According to r2SCAN, FePdSb (P4/nmm) (up-up-down-down magnetic structure) has a net magnetic moment μ of 0.00 Bohr magnetons per atom.
According to PET-OMat-S (machine-learned potential), Ca4NiAu3 (Pmm2) has a bulk modulus K of 47 GPa.
According to r2SCAN+D3(BJ), ordered InSbSe1.5Te1.5 (P2/m) (using the Bi2Sb2Se3Te3 cell parameters) has a DOS within ~0.2 eV of E_F of 0.298 states/eV per atom.
At the PBEsol level, WRu4Ag3 (I4/mmm) (remark: without LO-TO splitting) shows an ω_max(Γ) of 231 cm^-1.
According to PBEsol, ScRhH6 (R-3m) has a volume of 7.0 Å³/atom.
At the HSE06 level, TiGaBr6 (R-3) shows a DOS within ~0.2 eV of E_F of 0.221 states/eV per atom, a VRH shear modulus G of 18.34 GPa, an E_VRH of 42.62 GPa, an elastic stiffness constant C11 of 38.73 GPa, an elastic stiffness constant C12 of 3.49 GPa and an elastic stiffness constant C13 of 14.09 GPa.
According to r2SCAN, Sr2Zn3Al (P-6m2) (under biaxial strain of +1% in the (11-20) plane) has a volume of 25.9 Å³/atom.
At the PET-OMat-S+D3(BJ) (machine-learned potential) level, Ca2LaInS4 (Imma) (ordered Imma structure with 62% unlike-atom pairs) shows a transverse sound velocity v_t of the polycrystalline aggregate of 2.555 km/s and an elastic Debye temperature θ_D of 291.9 K.
At the PET-OMAD-S (machine-learned potential) level, Ir3AgCu4 (Cm) (under biaxial strain of +0.5% in the (001) plane) shows a volume of 13.3 Å³/atom.
According to OFR2, delta-WN has a DOS within ~0.2 eV of E_F of 0.511 states/eV per atom and a Fermi-surface average of v_F of 7.084 10⁵ m/s.
At the LDA level, NbC (Immm) (using the NbB cell parameters) shows a DOS within ~0.4 eV of E_F of 0.406 states/eV per atom.
At the WC level, V5Pt (C2/m) shows a volume of 13.4 Å³/atom.
According to PET-OMat-S (machine-learned potential), Pd4In3Sn3 (P3m1) has a lowest optical phonon frequency at Γ (imaginary shown as negative) of 45.53 cm^-1.
According to PBEsol+D3(BJ), BeHgGeSe4 (I-4) has a volume of 22.6 Å³/atom.
At the r2SCAN level, SrBi3Fe3TiO12 (R3) shows a volume of 12.5 Å³/atom.
At the AM05 level, Mo6IrRh (Pm-3) shows a DOS within ~0.2 eV of E_F of 1.212 states/eV per atom.